Q: What does scalar-relativistic r²SCAN give for a pair of neutral Rb and Mo atoms in vacuum (lowest electronic state found, positive if the Mo end is positive)?
A: The electric dipole moment μ(r = 2.4 Å) is -5.53 D, the electric dipole moment μ(r = 2.6 Å) is -5.17 D, the electric dipole moment μ(r = 2.8 Å) is -4.94 D and the electric dipole moment μ(r = 3 Å) is -4.81 D.

Task: estimate the GGA-PBEsol result for Ruddlesden-Popper Ca3Zr2O7 ((001) film at +2% biaxial strain, space group Cmc21, the ideal Ruddlesden-Popper cell's axes a ≤ b) (remark: the same calculation in r2SCAN+rVV10 missed its lab check; the cell is polar, so this may be a frozen ferroelectric's response; r2SCAN+rVV10 missed a lab check of how strain shifts anatase's soft mode).
Answer: soft-mode wavenumber along a 119 cm⁻¹, frequency of the b-polarised soft phonon 119 cm⁻¹, c-axis soft-mode frequency 85 cm⁻¹, soft-mode fraction of the ionic dielectric constant along a 0.12, proportion of the ionic dielectric response along b arising from the soft phonon 0.12 and soft-mode fraction of the ionic dielectric constant along c 0.19

Q: What does r²SCAN+rVV10 give for a Pca2_1 Hf$_{0.5}$Zr$_{0.5}$O$_{2}$ (011) slab in vacuum (8 cation layers) (polar axis c, Hf and Zr in alternate planes, with 3 H2O taken up on each face and 1 × (H⁺ taken off on the positive face and H⁺ added on the negative face) per 37 Å² cell) (remark: not checked against measurements)?
A: The effective coordination number (ECN) in cation layer 1, counting from the positively polarised face is 6.4, the effective coordination number (ECN) in cation layer 2, counting from the positively polarised face is 6.9, the effective coordination number (ECN) in cation layer 3, counting from the positively polarised face is 6.8, the effective coordination number (ECN) in cation layer 4, counting from the positively polarised face is 6.8, the effective coordination number (ECN) in cation layer 5, counting from the positively polarised face is 6.8 and the effective coordination number (ECN) in cation layer 6, counting from the positively polarised face is 6.8.

Q: What does r²SCAN+rVV10 give for benzene adsorbed on Mo(110), with half a layer of O in threefold hollows (2×1) (coverage 0.89 per nm², intact)?
A: The net Bader charge of the adsorbate is 0.08 e and the change in work function on adsorption (ΔΦ) is -0.51 eV.

Q: What does RPBE give for an isolated Mo adatom on Pd(111) (remark: the same calculation in r2SCAN+rVV10 missed its lab check on barriers; functionals disagree on its spin; the slab's magnetism may be an artefact)?
A: The E$_{d}$ (hopping, easiest direction) is 0.072 eV.

Task: estimate the ωB97X-D3(BJ) result for gaseous Ag(C2H4) (name: (ethylene)silver).
Answer: Hirshfeld partial charge on silver -0.05 e, Hirshfeld charge on the C2H4 ligand 0.05 e, Hirshfeld ρ$_{s}$(Ag) 0.91 and Hirshfeld spin population on the ethylene ligand 0.09

Task: estimate the DD-RSH-CAM result for strontium replacing silicon (Sr$_\text{Si}$) in tetragonal ordered Ge$_{0.25}$Si$_{0.75}$ in #115 (an ordered alloy, on the 2g site with 2 Si + 2 Ge neighbours at a mean 2.38 Å) (remark: this charge state isn't settled).
Answer: distance between Sr and its nearest neighbor Si in the +1 charge state 2.90 Å, displacement of Sr from the lattice site in charge state +1 1.08 Å, distance between Sr and its nearest neighbor Si in the 0 charge state 2.93 Å, displacement of Sr from the lattice site in charge state 0 1.11 Å, distance between Sr and its nearest neighbor Si in the -1 charge state 3.00 Å and displacement of Sr from the lattice site in charge state -1 1.07 Å

Q: What does r²SCAN+rVV10 give for the etch step (*Si)3Si• + COF2(g) → (*Si)3SiF + COF(g) (the dangling bond taking F from COF2) on H/Si(111) at a coverage of one H on every top-layer Si atom (1.15 nm² cell)?
A: The ZPE correction to the activation energy from the adsorbed state is -0.08 eV, the ZPE(TS) − ZPE(separated reactants) is -0.07 eV, the zero-point energy correction to the adsorption energy prior to reaction is 0.01 eV and the zero-point correction ΔE$_{ZPE}$ to the energy of reaction from isolated reactants to isolated products is -0.08 eV.

Q: What does r²SCAN on r²SCAN+rVV10 geometries give for a Cl atom (in AlClH2N; bonded to Al; accepting an H bond from N) of the adsorbed product of the step N-AlMeCl* + NH3 → N-AlCl(NH2)* + CH4 (earlier: AlMe2Cl monomer binds at N-H and loses Me as CH4) on β-Si$_{3}$N$_{4}$(0001) surface with 6.0 NH$_{2}$ and 6.0 NH groups per nm² (coverage 0.67 per nm²) (remark: the product may have lower forms)?
A: The ground-state q$_{Bader}$(Cl) is -0.84 e, the Bader charge of Cl with the core hole (hole charge included) is -0.01 e and the change in adsorbate Bader electron population from the ground state to the core-hole state (overestimates electron transfer) is 0.16.

Q: What does RPBE//r²SCAN+rVV10 give for the etch step *Sr + *OH + HBr(g) → *Sr-Br + H2O(g) (HBr turning OH into H2O, with its Br going to Sr; once the site has reacted with 1 HBr) on tetragonal SrTiO$_{3}$(001) exposing a bare SrO surface plane (1.21 nm² cell) (remark: not checked against measurements)?
A: The reaction energy from the separated reactants to the separated products is -1.16 eV.

Task: estimate the B3LYP-D4/C-PCM result for the first intermediate on the Si–N cleavage pathway for H$_{2}$F$_{3}$⁻ attack on the SiN_x model cluster Si(OH)$_{3}$-N(SiH$_{3}$)$_{2}$ in water (3 further explicit waters, etchant at 1 mol/L, associative path; at this point: adduct).
Answer: silicon–nitrogen separation along the bond to the leaving group 1.758 Å, Si–F distance to the incoming group 1.763 Å and angle between the newly bound group and the leaving group at the reaction center 90 °

Task: estimate the r²SCAN result for a defect pair of lithium replacing gallium and a missing oxygen atom (Li$_\text{Ga}$–V$_\text{O}$) in monoclinic gallia (in its lowest form at each charge) (remark: not checked against measurements).
Answer: lowest eigenvalue of the elastic dipole tensor in charge state 0 (positive for lattice expansion) -1.1 eV, intermediate principal elastic dipole component, charge 0 (sign convention: positive = expansive) 2.6 eV and elastic dipole tensor, max. principal value (q = 0, > 0 for expansion) 4.3 eV

Task: estimate the r²SCAN result for an O vacancy with added NH near the interface of amorphous Al2O3 on amorphous In3GaZn2O8 (0.4 Å into the amorphous Al2O3 from interface 1) (remark: one site in one model; not checked against measurements).
Answer: binding energy (positive if bound) relative to a free NH radical, charge 0 before and after 6.30 eV

Task: estimate the r²SCAN+rVV10 result for wurtzite GaN with O on 12.5% of the anion sites and compensating vacancies on 4.17% of the cation sites (stress-free, Ga46N42O6 cell).
Answer: effective coordination number of Ga 4.0, mean bond length of gallium atoms 1.934 Å, effective coordination number of N 4.0, mean bond length of nitrogen atoms 1.940 Å, effective coordination number of O 2.8 and mean bond length of oxygen atoms 1.879 Å

Task: estimate the r²SCAN result for an O atom (bonded to 4 In; 3.90 Å from the defect) at interstitial H (charge +1; as a hydroxyl; nearest metals Zn at 2.3 Å, In at 2.6 Å, In at 2.7 Å, In at 2.8 Å and In at 2.8 Å) in amorphous In-Zn-O with In:Zn = 2:1 (remark: such values missed their lab check; a learned potential made the glass).
Answer: ¹⁷O QCC (C_Q) -3.06 MHz and η$_{Q}$ 0.80

Task: estimate the LC-ωPBE-D3(BJ)/SMD//B3LYP-D4 result for the aqueous Si(OH)$_{3}$-OSi(OH)F$_{2}$ + HF + H$_{3}$O⁺ reaction (Si–O cleavage, SiO$_{2}$ cluster model) (3 further explicit waters, etchant at 1 mol/L, its parts already together, an alternative to the lowest path found, associative path) (remark: this method missed its lab check).
Answer: maximum Gibbs energy rise from the reactants or any minimum to a later transition state at 25 °C 64.8 kJ/mol